Relaxed structures from a DFT study of P on C's site at the Si core of the Lomer edge dislocation in SiC (F-43m)

They can include metastable forms and reference structures, such as a clean host or a free molecule. Learned potentials proposed many of the starting structures, and made any amorphous part.

The defect in the dipole's cell (C279PSi280, charge +1), relaxed in r2SCAN:
560
Lattice="15.3561 -15.482 -1.5404 15.3562 15.482 1.5401 0 0 12.3218" pbc="T T T"
Si 15.314 -13.821 0
C 13.917 -12.655 0
C 16.968 -12.723 0
Si 15.754 -9.4 0
Si 18.83 -9.44 0
Si 12.748 -9.331 0
Si 9.733 -9.215 0
C 20.433 -8.351 0
C 14.282 -8.268 0
C 17.316 -8.304 0
C 8.187 -8.198 0
C 11.279 -8.216 0
Si 6.427 -5.311 0
Si 9.947 -5.311 0
Si 12.784 -5.077 0
Si 15.751 -4.992 0
Si 18.828 -4.948 0
Si 21.968 -4.879 0
Si 25.119 -4.879 0
P 8.187 -4.188 0
C 5.125 -4.05 0
C 11.25 -4.051 0
C 14.191 -3.905 0
C 17.226 -3.86 0
C 20.343 -3.79 0
C 26.744 -3.791 0
C 23.544 -3.692 0
Si 7.038 -1.025 0
Si 9.337 -1.026 0
Si 4.17 -0.673 0
Si 12.204 -0.673 0
Si 1.121 -0.582 0
Si 15.254 -0.582 0
Si 18.357 -0.517 0
Si 28.73 -0.517 0
Si 21.551 -0.366 0
Si 25.536 -0.366 0
C 15.065 -14.906 1.541
Si 14.078 -11.569 1.541
Si 17.125 -11.631 1.54
C 18.76 -10.557 1.54
C 15.666 -10.49 1.541
C 12.681 -10.38 1.541
Si 8.187 -7.201 1.543
Si 14.3 -7.203 1.542
Si 17.331 -7.193 1.541
Si 20.438 -7.202 1.54
Si 23.543 -7.205 1.54
C 12.787 -6.124 1.543
C 15.794 -6.083 1.541
C 18.87 -6.074 1.54
C 21.989 -6.034 1.54
Si 14.052 -2.821 1.541
Si 17.102 -2.759 1.54
Si 20.259 -2.667 1.54
Si 26.828 -2.667 1.54
Si 23.544 -2.537 1.54
C 3.922 -1.756 1.54
C 12.453 -1.756 1.54
C 15.469 -1.669 1.541
C 18.562 -1.611 1.54
C 28.525 -1.612 1.54
C 21.772 -1.481 1.54
C 25.315 -1.481 1.54
Si 6.233 1.449 1.541
Si 10.142 1.449 1.541
Si 3.046 1.602 1.54
Si 13.329 1.602 1.54
Si 16.417 1.66 1.54
Si 19.438 1.755 1.54
Si 27.649 1.755 1.54
Si 22.255 2.083 1.54
Si 24.833 2.083 1.54
C 8.187 2.415 1.541
C 4.778 2.662 1.54
C 11.597 2.662 1.54
C 14.763 2.759 1.54
C 17.814 2.827 1.54
C 20.7 3.046 1.54
C 26.387 3.046 1.54
C 23.544 3.321 1.54
Si 6.623 5.95 1.54
Si 9.752 5.95 1.54
Si 12.901 6.042 1.54
Si 15.977 6.082 1.54
Si 18.982 6.151 1.54
Si 21.998 6.267 1.54
C 8.187 7.113 1.54
C 11.297 7.131 1.54
C 14.414 7.178 1.54
C 17.449 7.214 1.54
C 20.452 7.266 1.54
Si 18.947 10.405 1.54
Si 12.903 10.533 1.54
Si 15.979 10.49 1.54
C 14.505 11.622 1.54
C 17.539 11.577 1.54
Si 11.304 -7.225 1.563
C 6.612 -6.219 1.571
C 9.762 -6.219 1.571
Si 5.238 -3.011 1.552
Si 11.137 -3.011 1.552
C 6.743 -2.003 1.568
C 9.631 -2.004 1.568
Si 8.187 -3.037 1.757
Si 15.314 -13.822 3.081
C 13.917 -12.655 3.081
C 16.968 -12.723 3.081
Si 15.753 -9.399 3.082
Si 18.829 -9.439 3.08
Si 12.75 -9.335 3.087
Si 9.732 -9.218 3.085
C 20.433 -8.351 3.08
C 14.281 -8.268 3.082
C 17.315 -8.303 3.081
C 8.187 -8.202 3.084
C 11.283 -8.23 3.096
Si 6.635 -5.17 3.094
Si 9.739 -5.17 3.094
Si 12.742 -5.074 3.083
Si 15.737 -4.99 3.081
Si 18.824 -4.948 3.081
Si 21.967 -4.879 3.08
Si 25.12 -4.879 3.08
C 8.187 -4.19 3.137
C 5.177 -4.058 3.083
C 11.198 -4.059 3.083
C 14.166 -3.907 3.08
C 17.217 -3.86 3.081
C 20.34 -3.79 3.08
C 26.747 -3.791 3.08
C 23.544 -3.692 3.08
Si 7.027 -0.993 3.111
Si 9.348 -0.994 3.111
Si 4.169 -0.671 3.082
Si 12.206 -0.671 3.082
Si 1.121 -0.582 3.081
Si 15.254 -0.582 3.081
Si 18.357 -0.517 3.081
Si 28.73 -0.517 3.081
Si 21.551 -0.366 3.08
Si 25.536 -0.366 3.08
C 5.885 0.404 3.09
C 10.489 0.404 3.09
C 2.795 0.519 3.081
C 13.58 0.519 3.081
C 16.666 0.576 3.081
C 19.762 0.672 3.081
C 27.325 0.672 3.08
C 22.725 1.067 3.08
C 24.362 1.067 3.08
Si 8.187 3.587 3.081
Si 4.906 3.769 3.081
Si 11.468 3.769 3.081
Si 14.606 3.851 3.081
Si 17.653 3.912 3.081
Si 20.606 4.095 3.081
Si 26.481 4.095 3.081
Si 23.544 4.283 3.081
C 6.596 4.787 3.08
C 9.778 4.787 3.08
C 12.971 4.925 3.08
C 16.065 4.992 3.081
C 19.05 5.102 3.082
C 22.012 5.267 3.081
C 25.075 5.267 3.081
Si 11.293 8.28 3.081
Si 14.399 8.288 3.081
Si 17.431 8.279 3.083
Si 20.426 8.257 3.103
C 9.742 9.448 3.08
C 12.861 9.407 3.081
C 15.937 9.398 3.081
C 18.944 9.358 3.083
Si 14.628 12.723 3.081
Si 17.678 12.661 3.081
C 16.261 13.813 3.081
C 15.067 -14.908 4.62
Si 14.078 -11.571 4.623
Si 17.124 -11.63 4.621
C 18.757 -10.554 4.621
C 15.665 -10.49 4.621
C 12.682 -10.384 4.625
Si 8.187 -7.192 4.623
Si 11.28 -7.197 4.626
Si 14.291 -7.199 4.622
Si 17.327 -7.192 4.621
Si 20.436 -7.201 4.621
Si 23.543 -7.205 4.621
C 6.637 -6.187 4.624
C 9.738 -6.187 4.624
C 12.778 -6.121 4.622
C 15.788 -6.082 4.621
C 18.868 -6.074 4.621
C 21.988 -6.034 4.621
Si 5.248 -3.011 4.625
Si 11.127 -3.011 4.625
Si 14.044 -2.821 4.621
Si 17.098 -2.759 4.621
Si 20.257 -2.667 4.621
Si 26.83 -2.667 4.621
Si 23.544 -2.538 4.621
C 6.771 -2.04 4.627
C 9.604 -2.04 4.627
C 3.929 -1.756 4.621
C 12.446 -1.756 4.621
C 15.465 -1.67 4.621
C 18.559 -1.612 4.621
C 28.528 -1.612 4.62
C 21.772 -1.481 4.62
C 25.316 -1.481 4.62
Si 6.229 1.458 4.627
Si 10.145 1.458 4.627
Si 3.046 1.603 4.622
Si 13.329 1.603 4.622
Si 16.417 1.66 4.621
Si 19.438 1.755 4.621
Si 27.649 1.755 4.621
Si 22.255 2.082 4.62
Si 24.833 2.082 4.62
C 8.187 2.42 4.623
C 4.775 2.668 4.624
C 11.6 2.668 4.624
C 14.763 2.759 4.621
C 17.814 2.827 4.621
C 20.701 3.045 4.621
C 26.387 3.045 4.621
C 23.544 3.32 4.62
Si 6.622 5.951 4.621
Si 9.752 5.951 4.621
Si 12.902 6.043 4.621
Si 15.978 6.082 4.622
Si 18.981 6.147 4.628
Si 21.999 6.264 4.625
C 8.187 7.114 4.621
C 11.298 7.131 4.621
C 14.415 7.178 4.621
C 17.45 7.213 4.623
C 20.448 7.252 4.636
Si 18.989 10.408 4.623
Si 12.907 10.533 4.621
Si 15.994 10.492 4.621
C 14.514 11.622 4.621
C 17.565 11.575 4.621
Si 8.187 -3.165 4.655
Si 15.315 -13.823 6.161
C 13.918 -12.658 6.161
C 16.968 -12.723 6.161
Si 15.75 -9.398 6.161
Si 18.828 -9.438 6.161
Si 12.743 -9.328 6.161
Si 9.731 -9.216 6.161
C 20.432 -8.35 6.161
C 14.277 -8.267 6.161
C 17.313 -8.303 6.161
C 8.187 -8.202 6.161
C 11.274 -8.217 6.161
Si 6.644 -5.168 6.161
Si 9.731 -5.168 6.161
Si 12.737 -5.073 6.161
Si 15.734 -4.989 6.161
Si 18.822 -4.948 6.161
Si 21.967 -4.879 6.161
Si 25.12 -4.879 6.161
C 8.187 -4.186 6.161
C 5.179 -4.059 6.161
C 11.195 -4.059 6.161
C 14.163 -3.906 6.161
C 17.215 -3.86 6.161
C 20.339 -3.79 6.161
C 26.748 -3.791 6.161
C 23.544 -3.692 6.161
Si 7.036 -1.02 6.161
Si 9.339 -1.021 6.161
Si 4.174 -0.671 6.161
Si 12.201 -0.671 6.161
Si 1.123 -0.583 6.161
Si 15.251 -0.583 6.161
Si 18.356 -0.517 6.161
Si 28.731 -0.517 6.161
Si 21.551 -0.367 6.161
Si 25.537 -0.367 6.161
C 5.893 0.389 6.161
C 10.481 0.389 6.161
C 2.797 0.518 6.161
C 13.578 0.518 6.161
C 16.664 0.574 6.161
C 19.761 0.671 6.161
C 27.326 0.671 6.16
C 22.725 1.066 6.16
C 24.362 1.066 6.16
Si 8.187 3.59 6.161
Si 4.904 3.774 6.161
Si 11.471 3.774 6.161
Si 14.607 3.852 6.161
Si 17.653 3.911 6.163
Si 20.606 4.093 6.162
Si 26.481 4.093 6.162
Si 23.544 4.28 6.162
C 6.596 4.79 6.161
C 9.779 4.789 6.161
C 12.973 4.928 6.161
C 16.066 4.991 6.162
C 19.049 5.098 6.165
C 22.013 5.262 6.163
C 25.074 5.262 6.163
Si 11.295 8.28 6.161
Si 14.403 8.29 6.161
Si 17.44 8.283 6.162
Si 20.451 8.285 6.166
C 9.742 9.448 6.161
C 12.863 9.408 6.161
C 15.943 9.4 6.161
C 18.953 9.362 6.162
Si 14.633 12.723 6.161
Si 17.687 12.661 6.161
C 16.266 13.812 6.161
C 15.066 -14.907 7.701
Si 14.078 -11.572 7.699
Si 17.125 -11.631 7.701
C 18.759 -10.557 7.701
C 15.666 -10.491 7.701
C 12.682 -10.384 7.697
Si 8.187 -7.192 7.699
Si 11.28 -7.197 7.696
Si 14.291 -7.199 7.7
Si 17.327 -7.192 7.701
Si 20.436 -7.202 7.701
Si 23.543 -7.205 7.701
C 6.637 -6.187 7.698
C 9.738 -6.187 7.698
C 12.778 -6.121 7.7
C 15.788 -6.082 7.701
C 18.868 -6.074 7.701
C 21.988 -6.034 7.701
Si 8.187 -3.165 7.668
Si 5.248 -3.011 7.697
Si 11.127 -3.011 7.697
Si 14.044 -2.821 7.701
Si 17.098 -2.759 7.701
Si 20.257 -2.667 7.701
Si 26.83 -2.667 7.701
Si 23.544 -2.538 7.701
C 6.771 -2.04 7.695
C 9.604 -2.04 7.695
C 3.929 -1.756 7.701
C 12.446 -1.756 7.701
C 15.465 -1.67 7.701
C 18.559 -1.612 7.701
C 28.528 -1.612 7.701
C 21.772 -1.481 7.701
C 25.316 -1.481 7.701
Si 6.229 1.458 7.695
Si 10.145 1.458 7.695
Si 3.046 1.603 7.7
Si 13.329 1.603 7.7
Si 16.416 1.659 7.701
Si 19.438 1.754 7.701
Si 27.65 1.754 7.701
Si 22.254 2.08 7.701
Si 24.833 2.08 7.701
C 8.187 2.42 7.699
C 4.775 2.668 7.698
C 11.6 2.667 7.698
C 14.763 2.758 7.701
C 17.813 2.824 7.701
C 20.701 3.043 7.701
C 26.387 3.043 7.701
C 23.544 3.317 7.701
Si 6.622 5.951 7.701
Si 9.753 5.951 7.702
Si 12.903 6.043 7.702
Si 15.981 6.083 7.701
Si 18.988 6.154 7.701
Si 22 6.266 7.701
C 8.187 7.114 7.702
C 11.299 7.132 7.702
C 14.417 7.179 7.702
C 17.453 7.215 7.701
C 20.457 7.265 7.701
Si 18.994 10.409 7.701
Si 12.909 10.534 7.701
Si 15.997 10.493 7.701
C 14.516 11.622 7.701
C 17.567 11.576 7.701
Si 15.314 -13.822 9.241
C 13.917 -12.655 9.241
C 16.968 -12.723 9.241
Si 15.753 -9.4 9.24
Si 18.83 -9.44 9.241
Si 12.75 -9.336 9.235
Si 9.732 -9.218 9.237
C 20.433 -8.351 9.241
C 14.281 -8.269 9.239
C 17.316 -8.304 9.241
C 8.187 -8.202 9.238
C 11.283 -8.23 9.226
Si 6.635 -5.17 9.228
Si 9.739 -5.17 9.229
Si 12.742 -5.074 9.239
Si 15.737 -4.99 9.241
Si 18.824 -4.948 9.241
Si 21.967 -4.879 9.241
Si 25.12 -4.879 9.241
C 8.187 -4.19 9.185
C 5.177 -4.058 9.239
C 11.198 -4.059 9.239
C 14.166 -3.907 9.241
C 17.217 -3.86 9.241
C 20.34 -3.79 9.241
C 26.747 -3.791 9.241
C 23.544 -3.692 9.241
Si 7.027 -0.993 9.211
Si 9.348 -0.994 9.211
Si 4.169 -0.671 9.24
Si 12.205 -0.671 9.24
Si 1.121 -0.582 9.241
Si 15.254 -0.582 9.241
Si 18.357 -0.517 9.241
Si 28.731 -0.517 9.241
Si 21.551 -0.367 9.242
Si 25.536 -0.367 9.241
C 5.885 0.404 9.232
C 10.489 0.404 9.232
C 2.795 0.518 9.241
C 13.58 0.519 9.241
C 16.665 0.575 9.241
C 19.762 0.671 9.242
C 27.326 0.671 9.241
C 22.725 1.066 9.242
C 24.362 1.066 9.242
Si 8.187 3.587 9.241
Si 4.906 3.769 9.241
Si 11.468 3.769 9.241
Si 14.606 3.851 9.241
Si 17.653 3.91 9.239
Si 20.606 4.093 9.24
Si 26.481 4.093 9.24
Si 23.544 4.28 9.24
C 6.596 4.787 9.242
C 9.778 4.787 9.242
C 12.971 4.925 9.242
C 16.065 4.991 9.241
C 19.049 5.097 9.237
C 22.013 5.262 9.24
C 25.074 5.262 9.24
Si 11.295 8.28 9.242
Si 14.403 8.29 9.241
Si 17.44 8.283 9.241
Si 20.451 8.285 9.237
C 9.742 9.448 9.242
C 12.863 9.408 9.241
C 15.943 9.4 9.241
C 18.953 9.362 9.241
Si 14.633 12.723 9.241
Si 17.687 12.661 9.241
C 16.266 13.812 9.241
Si 8.187 -3.037 10.566
C 15.066 -14.906 10.782
Si 14.078 -11.569 10.781
Si 17.125 -11.631 10.781
C 18.76 -10.558 10.781
C 15.666 -10.49 10.781
C 12.681 -10.38 10.78
Si 8.187 -7.201 10.779
Si 11.304 -7.225 10.759
Si 14.3 -7.203 10.779
Si 17.332 -7.194 10.781
Si 20.438 -7.202 10.781
Si 23.543 -7.205 10.781
C 6.612 -6.22 10.751
C 9.762 -6.219 10.751
C 12.787 -6.124 10.779
C 15.794 -6.083 10.781
C 18.87 -6.074 10.781
C 21.989 -6.034 10.782
Si 5.238 -3.011 10.77
Si 11.137 -3.011 10.77
Si 14.052 -2.821 10.781
Si 17.102 -2.759 10.781
Si 20.259 -2.667 10.782
Si 26.828 -2.667 10.782
Si 23.544 -2.537 10.782
C 6.743 -2.003 10.754
C 9.632 -2.003 10.754
C 3.922 -1.756 10.782
C 12.453 -1.756 10.782
C 15.469 -1.669 10.781
C 18.562 -1.612 10.782
C 28.525 -1.612 10.782
C 21.772 -1.481 10.782
C 25.315 -1.481 10.782
Si 6.233 1.449 10.781
Si 10.142 1.449 10.781
Si 3.046 1.602 10.782
Si 13.328 1.602 10.782
Si 16.417 1.66 10.782
Si 19.438 1.755 10.782
Si 27.649 1.755 10.781
Si 22.254 2.082 10.782
Si 24.833 2.082 10.782
C 8.187 2.415 10.781
C 4.778 2.662 10.782
C 11.597 2.662 10.782
C 14.762 2.758 10.782
C 17.814 2.827 10.781
C 20.7 3.045 10.782
C 26.387 3.045 10.782
C 23.544 3.32 10.782
Si 6.623 5.95 10.782
Si 9.752 5.95 10.782
Si 12.901 6.042 10.781
Si 15.978 6.082 10.781
Si 18.981 6.146 10.775
Si 21.999 6.264 10.777
C 8.187 7.113 10.782
C 11.298 7.131 10.782
C 14.415 7.178 10.781
C 17.45 7.213 10.78
C 20.448 7.252 10.767
Si 18.989 10.408 10.779
Si 12.907 10.534 10.782
Si 15.994 10.492 10.781
C 14.514 11.622 10.782
C 17.565 11.575 10.782
C 5.897 0.384 12.322
C 10.477 0.384 12.322
C 2.796 0.518 12.322
C 13.578 0.518 12.322
C 16.665 0.576 12.322
C 19.762 0.672 12.322
C 27.325 0.672 12.322
C 22.725 1.067 12.322
C 24.362 1.067 12.322
Si 8.187 3.585 12.322
Si 4.906 3.768 12.322
Si 11.468 3.768 12.322
Si 14.606 3.851 12.322
Si 17.653 3.912 12.322
Si 20.606 4.095 12.321
Si 26.481 4.095 12.321
Si 23.544 4.283 12.322
C 6.596 4.786 12.322
C 9.778 4.786 12.322
C 12.971 4.924 12.322
C 16.065 4.991 12.322
C 19.05 5.102 12.321
C 22.012 5.267 12.321
C 25.075 5.267 12.321
Si 11.293 8.28 12.322
Si 14.399 8.288 12.321
Si 17.431 8.279 12.32
Si 20.426 8.257 12.299
C 9.742 9.448 12.322
C 12.86 9.407 12.322
C 15.937 9.398 12.321
C 18.944 9.358 12.32
Si 14.628 12.723 12.322
Si 17.679 12.661 12.321
C 16.261 13.813 12.322
